* SiI3N(CH3)2 adsorbate on the Si termination of HfSi(210) (axis convention b < c < a): detailed balance with unit sticking on rev-vdW-DF2 (remark: this method missed its lab check on binding energies; an adsorbate has partly split; some starts fell apart, so it may be short-lived) log10 of the desorption rate constant in s⁻¹ at 200 °C -8.5, log10 of the desorption rate constant in s⁻¹ at 300 °C -4.0, log10 of the desorption rate constant in s⁻¹ at 400 °C -0.9
* α-cristobalite SiO2(101) with 4.9 single silanols per nm², O atom (in C9H17N2O3Ti; bonded to 2 O) of the adsorbed product of the step O-Ti(C5H5)(NMe2)2* + O3 → O-Ti(NMe2)2(C5H5O3)* (earlier: TiCp(NMe2)3 binds at O-H and loses NMe2 as HNMe2), coverage 0.61 per nm²: PBEsol ΔSCF on r2SCAN+rVV10 geometries (remark: not checked against measurements; the product may have lower forms; less sure, as electrons probably drifted into a level that the hole pulls down) ΔBE O 1s (ref. O bonded to 2 O in gas-phase O3) -6.96 eV
* wurtzite AlN, Ge–Li complex (GeAl–LiAl), charge +1, spin 1, about C1 symmetry, nucleus: Ge with 4 N at 1.82 to 1.89 Å, part of the defect, 5.01 Å from the atom with the most spin: PBEsol on HSE06 geometries (remark: the ground state is unsure; the isotropic part lacks core polarization) a_iso(⁷³Ge) 0.56 MHz, anisotropic ⁷³Ge hyperfine coupling constant b (A∥ = a + 2b) -0.05 MHz
* Mn-on-Si substitution at the tetragonal-MoSi2(110)/α-quartz-SiO2(0001) coincidence interface, O-terminated on the SiO2 side, 1.59 nm² of interface per solute atom, surface cell ratio 9:7, relative rotation 19°, residual SiO2 strain 4.4% / 4%: RPBE (remark: the same calculation in r2SCAN missed its lab check; an idealized interface, with no sites tried inside the SiO2; the partner has distorted; the fracture surfaces are metastable; a lower, rearranged form isn't counted; the conductor would break within itself first; the bare oxygen-rich face may have a lower form) Rice-Wang change in work of separation per solute atom, solute on the MoSi2 fracture surface (negative if embrittling) -0.18 eV
* a 3-atom Bi cluster on bare rutile TiO2(110), lowest form found, unreacted with the surface: r2SCAN+rVV10 (remark: this method missed its lab check; depends on the slab's thickness) binding energy per atom relative to isolated adatoms (positive = bound) 1.16 eV, energy cost of splitting off one atom as an isolated adatom 2.01 eV, cluster binding energy per atom with respect to atoms in vacuum (> 0 if bound) 2.10 eV
* polar orthorhombic (Pca21) ZrO2 with La on 6.25% of the cation sites and Ta on 6.25% of the cation sites, clamped to the polar phase's (001) plane at +2% biaxial strain, in its own lowest orientation, one quasi-random Zr28La2Ta2O64 cell: LDA (remark: not checked against measurements) computed Eg (counting any defect levels) 3.57 eV
* wurtzite GaN in P63mc, Mn on Ga's site next to Sc on Ga's site, charge -1, spin 5/2, about Cs symmetry, nucleus: Sc with 4 N at 2.02 to 2.07 Å, part of the defect, 3.2 Å from the atom with the most spin: r2SCAN on HSE06 geometries (remark: transition-metal guests' couplings missed their lab check) a_iso(⁴⁵Sc) 0.27 MHz, anisotropic hyperfine constant b of ⁴⁵Sc (A∥ = a + 2b) 0.46 MHz
* CH3 on the (001) face of Al/Cu-terminated η2-CuAl in the b < c < a setting: RPBE//rev-vdW-DF2 (remark: the same calculation in rev-vdW-DF2 missed its lab check) adsorption energy E_ads (negative = bound) -2.09 eV, formation energy referenced to gas-phase CH4 and H2 0.28 eV
* (2×1) Si0.5Ge0.5(100) with one fluorine atom chemisorbed on each atom of the surface dimers, etch step F2(g) → F (on a further Ge and a further Si) + F (on the site's neighbour Si), with the surface's Ge-Si parted (the first reaction of F2 near the Ge-Si back bond of (*Ge)(*Si)(*SiF)GeF), at a site with one Ge that starts bonded to F at 1.75, Si at 2.40, Si at 2.47 and Ge at 2.44 Å, 1.22 nm² cell: transition-state theory on HSE06-D3(BJ)//r2SCAN+rVV10 (remark: r2SCAN+rVV10 missed its lab check on barriers; another bond may react more easily; one random arrangement of the alloy; the saddle may be that of another motion) log₁₀ of the barrier-crossing rate (s⁻¹ per free site) from the gas phase at 25 °C and 1 Torr 3.5, log₁₀ of the barrier-crossing rate (s⁻¹ per free site) from the gas phase at 250 °C and 1 Torr 3.6, log₁₀ of the barrier-crossing rate (s⁻¹ per free site) from the gas phase at 600 °C and 1 Torr 3.8
* ZrHfO4 in Pc, monoclinic, Y–vacancy complex (YZr–VO), polar orthorhombic phase, Hf and Zr in alternate (001) planes, charge +2, spin 1/2, on the O site with 1 Hf and 2 Zr at a mean 2.11 Å, about C1 symmetry, nucleus: Zr with 7 O at 2.02 to 2.27 Å, 3.07 Å from the atom with the most spin: DD-PBE0 on HSE06 geometries (remark: the isotropic part lacks core polarization) axial hyperfine parameter b of ⁹¹Zr (defined by A∥ = a + 2b) -0.30 MHz
* non-crystalline In–Ga–Zn oxide with [In]:[Ga]:[Zn] = 1:3:6, O atom (bonded to 1 Ga and 3 Zn; 3.36 Å from the defect) at interstitial H (charge -1; as H on metal; nearest metals Zn at 1.6 Å, Zn at 1.7 Å, Zn at 2.8 Å, Zn at 2.8 Å and Ga at 2.9 Å): LAK on r2SCAN geometries (remark: such values missed their lab check; a learned potential made the glass; usually not the lowest form at this charge; includes a lasting rearrangement of the glass) ¹⁷O quadrupolar coupling constant C_Q 1.67 MHz
* bare Au(111) surface, ordered monolayer of the sulfonic acid C8H18O3S (R-SO3H → RSO3* + ½ H2, R = octyl), coverage 4.58 molecules nm⁻², 1 per surface cell: rev-vdW-DF2 (remark: not checked against measurements; without the herringbone reconstruction) SAM formation energy per molecule vs the unfunctionalized surface and gas-phase precursor (negative if exothermic) -0.73 eV, reaction energy per unit area relative to the uncoated surface and gas-phase molecules (negative = favorable) -3.4 eV/nm², work function of the surface without the monolayer 5.44 eV